Simulation summary

We ran HSE06 on a Si dangling bond with three N back-bonds plus an added S atom near the interface between SiO₂ and Si₃N₄ (6.8 Å into the amorphous Si3N4 from interface 1) (remark: one site in one model; the glass itself may hold the carrier; a lower structure may be missing; the passivant also bonds to other atoms; the passivant doesn't stay bonded at the defect; the defect moves or rebonds away from this site; its rebonding leaves an atom further out short of a bond; this method missed its lab check) and found that its thermodynamic charge-state transition energy (+3/+1) measured from the valence band top of amorphous Si₃N₄ is 0.34 eV.
We ran HISS on H_i near the a-Al₂O₃/a-Si₃N₄ interface (3.8 Å into the amorphous Si3N4 from interface 2, bonded to 1 N at charge +1, bonded to 1 Si at charge -1) (remark: one site in one model; a metastable level in HSE06; its rebonding leaves an atom further out short of a bond; the H stays a proton, with its electrons on the stack's own atoms; not converged with the cell's size; its depth differs with its charge; the same calculation in HSE06 missed its lab check) and found that its thermodynamic charge-state transition energy (0/-1) measured from the valence band top of amorphous Si₃N₄ is 1.33 eV.